Computed values

SevenNet-l3i5 (machine-learned potential) gives Mn substituting for Ni in MgNi2 (Fd-3m) (1 in 16) a substitution energy of 0.31 eV. TM gives In2 Ni1 Y1 (Cmcm, orthorhombic) a density of states within about 0.4 eV of the Fermi level of 0.465 states/eV per atom. r2SCAN meta-GGA gives a neutral missing Li atom in Li1 Lu1 S2 (R-3m, rhombohedral) (28-atom cell, from the pure elements) a formation energy of 3.74 eV. r2SCAN+SOC predicts that Sb replacing Nb (site 4 of 4) in N6 Nb4 Ta1 Zr1 (P3m1, trigonal) (1 in 16) (remark: doubtful: it includes the strain energy of another functional's geometry) has a substitution energy of 6.79 eV. SCAN gives a neutral Pd-on-Bi antisite in Pd5Ag2Bi (C2/m) (32-atom cell, from the pure elements) (remark: doubtful: it includes the strain energy of another functional's geometry) a formation energy of 0.89 eV. HSE06 hybrid DFT predicts that Li replacing Ag (site 1 of 2) in Ag4 Al5 (P-1, triclinic) (1 in 16) has a density of states within about 0.4 eV of the Fermi level of 0.284 states/eV per atom. MS1 predicts that Ga3TeSeS (Cm) has a mean electron effective mass of 0.19 electron masses. HISS gives LiTbSe2 (R-3m) a largest spin moment on one atom of 6.002 μB. GGA-PBEsol predicts that the (100) surface of Zn2SiF8 (C2/m) (8.7 Å film) has a surface energy of 0.50 J/m². BEEF-vdW predicts that W replacing Pt in A15 Nb3Pt (Pm-3n, cubic) (1 in 8) has a density of states within about 0.4 eV of the Fermi level of 1.014 states/eV per atom. GGA-PBEsol gives a neutral missing Y atom in Cu1 Se7 Si1 Y3 (P63, hexagonal) (24-atom cell) (remark: doubtful: the moment doesn't fit the electron count, so bands are partly filled on this k-mesh) a net spin moment of the cell of 0.546 μB and a largest spin moment on one atom of 0.138 μB. GGA-PBEsol gives a neutral missing Cd atom (site 2 of 3) in Cd3 Hg3 Se1 Te5 (P3m1, trigonal) (36-atom cell, from the pure elements) a formation energy of 2.37 eV. r2SCAN+SOC gives a neutral Y vacancy (3-fold site) in Y5Ga2Sn (Fmmm) (32-atom cell, from the pure elements) (remark: doubtful: it includes the strain energy of another functional's geometry) a formation energy of 2.21 eV. HISS gives Cr2 N2 Ti1 W1 (P4mm, tetragonal) a density of states within about 0.4 eV of the Fermi level of 0.281 states/eV per atom. SOGGA gives the (001) Cu1 La1 Zr1 surface (Cmcm, orthorhombic) (9.9 Å film) (remark: doubtful: it includes the strain energy of another functional's geometry) a surface energy of 1.33 J/m². PET-MAD-S 1.6 (machine-learned potential) gives Cd2 Po1 S1 (I-42d, tetragonal) a bulk modulus of 46 GPa. GGA-PBEsol predicts that Cu1 Ga1 Se2 (I-42m, tetragonal) has a bulk modulus of 28 GPa. When Cu1 Ga1 Se2 (chalcopyrite, I-42d) is measured, the bulk modulus is 71 GPa. r2SCAN meta-GGA predicts that Cr1 K1 Se1 Te1 (R3m, rhombohedral) has a formation energy of -0.95 eV per atom. SevenNet-l3i5 (machine-learned potential) predicts that Sn replacing Co in Al1 Co1 Mn2 (F-43m, cubic) (1 in 8) has a substitution energy of 1.85 eV. PET-OMat-S+D3(BJ) (machine-learned potential) gives Se3 Te2 Zn5 (R3m, rhombohedral) an elastic constant C44 of 20.99 GPa, a Poisson's ratio (Hill average) of 0.308, a longitudinal speed of sound in a polycrystal of 4.001 km/s, a transverse speed of sound in a polycrystal of 2.108 km/s and an elastic Debye temperature of 240.5 K. r2SCAN+rVV10 predicts that a two-dimensional (2D) nanosheet of Ge1 S3 Sn1 (P21/c, monoclinic) (2 layers) has a hole mass (harmonic mean over directions) of 0.691 m_e. HISS predicts that Bi substituting for Mn (next to 6 Te and 1 Ti) in Mn2TiCrTe6 (R3) (1 in 8) has a density of states within about 0.4 eV of the Fermi level of 0.333 states/eV per atom, a spin polarisation near the Fermi level of 10.44 %, a net spin moment of the cell of 6.103 μB and a largest spin moment on one atom of 4.625 μB. r2SCAN+rVV10 gives Al replacing Ni in 2H-BaNiO3 (1 in 6) a net spin moment of the cell of 1 μB and a largest spin moment on one atom of 0.072 μB. HISS predicts that the (101) Ag2 Au4 Ca1 surface (I4/mmm, tetragonal) (12.8 Å film) has a density of states within about 0.2 eV of the Fermi level of 0.242 states/eV per atom.